[r2SCAN] cubic Cu [Fm3̄m, #225], pair of substitutional ruthenium atoms on the Cu sublattice, supercell with 108 lattice sites (remark: this method missed its lab check on indium's pairs in Cu and Ag; the interaction reaches far, so further shells and periodic images may matter): binding energy (of the most stable configuration found, positive if they attract) = 0.313 eV